First-principles data

A (201)-oriented surface of Cu3LaSi2 (space group C2/m, No. 12) was studied in DFT-r2SCAN, where its surface energy equals 1.17 J/m2.

Within DFT-r2SCAN, the (111) surface of Ca7Ir16VO48 (space group P1) (remark: may be polar) is found to have a surface energy of 0.97 J/m2.

Within DFT-r2SCAN, a (11-21)-oriented surface of BaCu2Pt3 (space group P6/mmm, No. 191) is found to have a surface energy of 1.42 J/m2.

In experiments on WC (P-6m2), the mean surface energy is 2.8 J/m². A (20-21)-oriented surface of hexagonal tungsten carbide (space group P-6m2, No. 187) was studied in DFT-PBEsol, where its surface energy equals 4.07 J/m2.

A (101)-oriented surface of BeC7Si4V20 (space group Cmm2, No. 35) was studied in DFT-r2SCAN, where its surface energy equals 3.07 J/m2.

A (001)-oriented surface of Co2MoTa3 (space group Fmm2, No. 42) (spin-paired calculation) was studied in DFT-r2SCAN, where its surface energy equals 3.01 J/m2.

Within r2SCAN+U, a (001)-oriented surface of spinel cobalt manganite (remark: may be polar) is found to have a surface energy of 1.23 J/m2.

Within r2SCAN+rVV10, a (010)-oriented surface of Cd2HgTe3 (space group Cc, No. 9) is found to have a surface energy of 0.31 J/m2.

The (0001) surface of Pt3Se4 (space group R-3m) was studied in r2SCAN+rVV10, where its surface energy equals 0.30 J/m2.

The (11-22) surface of Mn5Si3-type Zr5Si3 (space group P63/mcm) was studied in DFT-PBEsol, where its surface energy equals 2.02 J/m2.

A (-111)-oriented surface of AgGa7O28Si8 (space group P1, No. 1) was studied in DFT-r2SCAN (remark: may be polar), where its surface energy equals 1.16 J/m2.

Within DFT-r2SCAN, a (010)-oriented surface of FeGe3Mn2 (space group Cmmm, No. 65) is found to have a surface energy of 1.43 J/m2.